Simulation summary

We ran PBE+D3(BJ) on HfNbSn2Se8 [Cm] and found that its mean distance from the Se site to its 3 nearest neighbours is 2.696 Å. We ran DFT-PBE on NaCrSe2 [C2/m] (remark: not the ground state) and found that its mean distance from the Se site to its 3 nearest neighbours is 2.569 Å. We ran rev-vdW-DF2 on monoclinic SnTiMoSe<sub>6</sub> [Cm] and found that its mean distance from the Se site to its 3 nearest neighbours is 2.624 Å. We ran PBE+D3(BJ) on monoclinic WReSe<sub>4</sub> [Pm] and found that its mean distance from the Se site to its 3 nearest neighbours is 2.550 Å. When PtWSe4 [P2/m] is calculated with rev-vdW-DF2, the mean distance from the Se site to its 3 nearest neighbours is 2.552 Å. When TaNb3Se8 [P2/m] is calculated with PBE+D3(BJ), the mean distance from the Se site to its 3 nearest neighbours is 2.597 Å. We ran DFT-PBEsol on Nb2TiVSe8 [C2/m] and found that its mean distance from the Se site to its 3 nearest neighbours is 2.530 Å. We ran r2SCAN+D3(BJ) on monoclinic MoSe<sub>2</sub> [P2<sub>1</sub>/m] and found that its mean distance from the Se site to its 3 nearest neighbours is 2.561 Å. When monoclinic ZrSnSe<sub>4</sub> [P2/m] is calculated with PBE+D3(BJ), the mean distance from the Se site to its 3 nearest neighbours is 2.720 Å.